Computed values

| Compound | Symmetry | Method | Remark | Net moment [μB per atom] |
|---|---|---|---|---|
| yellow TlI | - | r2SCAN+rVV10 | - | 0.00 |
| H1 Li2 N1 | Pnma | r²SCAN | - | 0.00 |
| Mg1 Pd1 Tb2 | P4/mmm | r²SCAN | 4f moments left out | 0.00 |
| Bi1 Cs2 Tl1 | Fm-3m | r2SCAN+rVV10 | - | 0.00 |